Crystal  Space group  Theory  Lightness in the CIE L*a*b* color space  CIE 1976 a* coordinate  b* (CIELAB color)  C*ab
Y2Rh5AgGe2  P4/mbm  r²SCAN  80  0.00  10  10